Calculated properties

r²SCAN run on one H substituting for O in amorphous InGaZnO4, charge -1, with H bonded to In at 1.84 Å, Zn at 2.13 Å, and 2.65 Å from the nearest O (remark: a learned potential made the glass; this method's wavenumbers just missed their lab check) finished: highest harmonic wavenumber of H = 1299 cm-1, Bader charge of H = -0.47 e
r²SCAN run on an O vacancy holding one H in amorphous Ga-Zn oxide (Ga:Zn = 1:5), charge +1, with H bonded to Ga at 1.62 Å, Zn at 1.89 Å, and 2.74 Å from the nearest O (remark: a learned potential made the glass; this method's wavenumbers just missed their lab check) finished: highest harmonic wavenumber of H = 1681 cm-1, Bader charge of H = -0.45 e